| Formula | Case | Theory | Remark | Infrared intensity I⊥ (per cell, field perpendicular to the surface plane) [km/mol] |
|---|---|---|---|---|
| SiO2(101) (α-cristobalite, 4.9 single silanols/nm²) | band of the O-H stretch of OH bonded to Si (the lower in wavenumber of 2 such; one mode per cell) at the reacting site after the step O-H* + SiH2I2 → O-SiH2I* + HI, cell area 1.6 nm² | r²SCAN+rVV10 | not checked against measurements; the product may have lower forms | 130 |
| clean Si(001)-2×1 | band of the antisymmetric deformation of SiH3 bonded to Ge (2 modes per cell) at the reacting site after the step SiH4(g) → SiH3* + H* (at neighbouring atoms of two dimers in one row (bare Si and bare Ge)), 2.4 nm² cell | rev-vdW-DF2 | not checked against measurements; the product may have lower forms | 1.4 |